DFT results

crystal, space group, functional, Hill shear modulus [GPa], E_Hill [GPa], C11 [GPa], C12 [GPa], C13 [GPa], C33 [GPa]
CsKNa2S2, "P4mm, no. 99", PET-OMAD-S+D3(BJ) (machine-learned potential), 12.34, 32.24, 48.60, 10.62, 22.74, 40.97
Bi2Cd2Sr, "P-3m1, no. 164", PET-MAD-S 1.6 (machine-learned potential), 15.69, 41.05, 65.13, 22.71, 21.19, 60.48
LaMgNi2P2, "P-3m1, no. 164", MACE-MPA-0 (machine-learned potential), 46.77, 119.8, 208.3, 78.25, 64.36, 83.68
Au2NbV, "P4/mmm, no. 123", PET-OMat-S (machine-learned potential), 59.70, 159.0, 199.7, 124.2, 134.4, 238.3